First-principles data

Crystal & Space group & Theory & Result \\
\hline
Mg2GeS4 & I-42m & r2SCAN meta-GGA & rms vibrational amplitude of magnesium along a single axis at T = 298 K 0.124 Å; rms vibrational amplitude of germanium along a single axis at T = 298 K 0.106 Å; rms vibrational amplitude of sulfur along a single axis at T = 298 K 0.120 Å \\
potassium lithium zinc oxide (KLiZnO$_{2}$) & C2/m, monoclinic & r2SCAN meta-GGA & rms vibrational amplitude of potassium along a single axis at T = 298 K 0.120 Å; rms vibrational amplitude of lithium along a single axis at T = 298 K 0.102 Å; rms vibrational amplitude of zinc along a single axis at T = 298 K 0.085 Å; rms vibrational amplitude of oxygen along a single axis at T = 298 K 0.092 Å \\
copper zinc fluoride (Cu$_{2}$ZnF$_{8}$) & P2$_{1}$/c, monoclinic & r2SCAN meta-GGA & rms vibrational amplitude of copper along a single axis at T = 298 K 0.101 Å; rms vibrational amplitude of zinc along a single axis at T = 298 K 0.104 Å; rms vibrational amplitude of fluorine along a single axis at T = 298 K 0.135 Å \\
lithium strontium cobalt nitride (LiSr$_{2}$CoN$_{2}$) & P4$_{2}$/mnm, tetragonal & r2SCAN meta-GGA & rms vibrational amplitude of lithium along a single axis at T = 298 K 0.136 Å; rms vibrational amplitude of strontium along a single axis at T = 298 K 0.089 Å; rms vibrational amplitude of cobalt along a single axis at T = 298 K 0.086 Å; rms vibrational amplitude of nitrogen along a single axis at T = 298 K 0.096 Å \\